Simulation summary

ordered Hf$_{0.5}$Ti$_{0.5}$Al (I4/mmm, tetragonal) by r²SCAN, from the Fermi surface -> mean plasma frequency 4.16 eV
OsRh$_{3}$W$_{2}$ (Pmn2$_{1}$, orthorhombic) by r²SCAN, from the Fermi surface -> mean plasma frequency 4.47 eV
IrRu$_{2}$W (Pmm2, orthorhombic) by r²SCAN, from the Fermi surface -> mean plasma frequency 6.27 eV
AlMnZr (Imma, orthorhombic) by r²SCAN, from the Fermi surface -> mean plasma frequency 3.29 eV
LuCo (Pm-3m) by r²SCAN, from the Fermi surface -> mean plasma frequency 3.66 eV
Mn5Co6Si (Immm) by r²SCAN, from the Fermi surface -> mean plasma frequency 2.57 eV
trigonal TiTaCo3Ga (P3m1) by r²SCAN, from the Fermi surface -> mean plasma frequency 1.73 eV
OsRu$_{2}$W (Cmcm, orthorhombic) by r²SCAN, from the Fermi surface -> mean plasma frequency 5.68 eV
MnAl (manganese aluminum) (Pnma, orthorhombic) by r²SCAN, from the Fermi surface -> mean plasma frequency 4.70 eV
VRu3Ir3 (P63/m) by r²SCAN, from the Fermi surface -> mean plasma frequency 4.33 eV
Ru$_{5}$Si (P$\bar{6}$2m, hexagonal) by r²SCAN, from the Fermi surface -> mean plasma frequency 4.16 eV
CoAl2 (Fm-3m) by r²SCAN, from the Fermi surface -> mean plasma frequency 6.55 eV
Al$_{3}$IrTa$_{2}$ (R$\bar{3}$m, rhombohedral) by r²SCAN, from the Fermi surface -> mean plasma frequency 3.69 eV
V2Ru3Ir3 (P-6m2) by r²SCAN, from the Fermi surface -> mean plasma frequency 3.96 eV
RhAl (rhodium aluminide) (P2$_{1}$3, cubic) by r²SCAN, from the Fermi surface -> mean plasma frequency 1.36 eV
ScZrW2MoC5 (Pm) by r²SCAN, from the Fermi surface -> mean plasma frequency 3.01 eV
CoCu3Al4 (P4/mmm) by r²SCAN, from the Fermi surface -> mean plasma frequency 5.13 eV
Ge$_{2}$NbZr$_{2}$ (P4/mbm, tetragonal) by r²SCAN, from the Fermi surface -> mean plasma frequency 3.46 eV
Ta8Ni3Al13 (R-3m) by r²SCAN, from the Fermi surface -> mean plasma frequency 2.41 eV
AlCo$_{8}$Ga$_{3}$Ta$_{4}$ (Pm$\bar{3}$m, cubic) by r²SCAN, from the Fermi surface -> mean plasma frequency 3.20 eV
Al$_{18}$Mg$_{3}$Mo$_{2}$ (Fd$\bar{3}$m, cubic) by r²SCAN, from the Fermi surface -> mean plasma frequency 1.85 eV
Ni$_{6}$Si$_{2}$Zr$_{3}$ (Im$\bar{3}$m, cubic) by r²SCAN, from the Fermi surface -> mean plasma frequency 2.28 eV
Al$_{7}$Ru$_{5}$Zn (Cmmm, orthorhombic) by r²SCAN, from the Fermi surface -> mean plasma frequency 3.77 eV
Ir$_{2}$Ru$_{5}$V (Amm2, orthorhombic) by r²SCAN, from the Fermi surface -> mean plasma frequency 5.30 eV